Task: estimate the hybrid DFT (HSE06) result for MnNBr in P-6m2 (lattice fixed to that of ReNBr).
Answer: theoretical band gap 0.00 eV

Q: What does DFT (r2SCAN) give for LaAl$_{2}$ in Fd-3m (lattice fixed to that of ScAl$_{2}$)?
A: The theoretical band gap is 0.00 eV.

Task: estimate the GW (G₀W₀@PBE) result for HfSnO$_{4}$ in P-3m1 (under biaxial strain of -2% in the (0001) plane).
Answer: theoretical band gap 4.19 eV

Q: What does DFT (r2SCAN) give for TaNb3C4 in C2/m (at 3 GPa)?
A: The theoretical band gap is 0.00 eV.

Q: What does LAK give for a two-dimensional (2D) nanosheet of Sn$_{2}$SSe (in-plane uniaxial ε = +1.6%, ⊥ shortest lattice translation)?
A: The theoretical band gap is 1.39 eV.

Task: estimate the hybrid DFT (HSE06) result for Ba$_{3}$Sn$_{2}$TiO$_{9}$ in P4/mmm.
Answer: theoretical band gap 3.03 eV

Task: estimate the HSE06@PBE result for Na2Se in P63/mmc (at 0.5 GPa).
Answer: theoretical band gap 1.96 eV

Q: What does DFT-PBEsol give for ZnAl$_{2}$ZrN$_{4}$ in Pm?
A: The theoretical band gap is 2.42 eV.

Q: What does LAK give for a two-dimensional (2D) nanosheet of Sn$_{2}$STe (+4% equibiaxial in-plane strain)?
A: The theoretical band gap is 1.15 eV.

Task: estimate the DFT-PBEsol result for MgBr2 in P42/mnm.
Answer: theoretical band gap 3.10 eV
In the lab, MgBr2 (P-3m1) shows a band gap of 8.2 eV.

Task: estimate the PBE0@PBE result for trigonal Li$_{2}$ZrF$_{6}$ (under biaxial strain of -1% in the (0001) plane).
Answer: theoretical band gap 10.37 eV

Task: estimate the PBE0@PBE result for Ge2COS in Cc (+0.75% biaxial strain in the (001) plane).
Answer: theoretical band gap 3.12 eV